DFT results

Calculations on the gas-phase dipolar dissociation e⁻ + AlCl₂(PH₃) → AlCl₂⁻ + PH₃⁺ + e⁻ with r2SCAN-D4//ωB97X-D3(BJ) (remark: not checked against measurements) yield a thermochemical threshold energy at 0 K of 8.18 eV.
Calculations on the gas-phase dissociative electron attachment e⁻ + CF3OCH3 → CH3OCF2 + F⁻ (parent molecule: methyl trifluoromethyl ether) with CCSD(T)//ωB97X-D3(BJ) (remark: not checked against measurements) yield a thermochemical threshold energy at 0 K of 2.13 eV.
With ωB97M-V//ωB97X-D3(BJ), we obtain for the gas-phase dissociative ionization e⁻ + InMe(NH3) → In(NH3) + CH3⁺ + 2 e⁻ (remark: not checked against measurements) a thermochemical threshold energy at 0 K of 12.03 eV.
Calculations on the gas-phase dissociative electron attachment e⁻ + SiCpMe → SiMe⁻ + Cp with B2GP-PLYP-D3(BJ)//ωB97X-D3(BJ) (remark: not checked against measurements) yield a thermochemical threshold energy at 0 K of 2.31 eV.
Calculations on the Ge(OH)₂⁺ + O + 2e⁻ channel in electron ionization of gaseous GeO(OH)₂ with r2SCAN-D4//ωB97X-D3(BJ) (remark: not checked against measurements) yield a thermochemical threshold energy at 0 K of 13.11 eV.
Calculations on the gas-phase dissociative ionization e⁻ + GeH3Ph → GeH2Ph + H⁺ + 2 e⁻ with B2GP-PLYP-D3(BJ)//ωB97X-D3(BJ) (remark: not checked against measurements) yield a thermochemical threshold energy at 0 K of 17.05 eV.
Calculations on the gas-phase ion-pair formation e⁻ + MoMe(CO)3 → MoMe(CO)2⁻ + CO⁺ + e⁻ with PBE0-D3(BJ)//ωB97X-D3(BJ) (remark: not checked against measurements; a ground state's spin is unsure) yield a thermochemical threshold energy at 0 K of 14.24 eV.
With PBE0-D3(BJ)//ωB97X-D3(BJ), we obtain for the gas-phase dissociative ionization e⁻ + Si(NMe2)3(OMe) → Si(NMe2)2(OMe)⁺ + NMe2 + 2 e⁻ (remark: not checked against measurements) a thermochemical threshold energy at 0 K of 9.44 eV.